First-principles data

* IrNaS2(10-10) surface in P-3m1, 6.3 Å film: HSEsol E_vac − E_VBM 5.5 eV
* ordered PtS0.75Te1.25 in P3m1, point defect Se_Te (site 2 of 5), 1 in 20: SCAN+rVV10 near-Fermi-level density of states (DOS, window half-width ≈ 0.4 eV) 0.321 states/eV per atom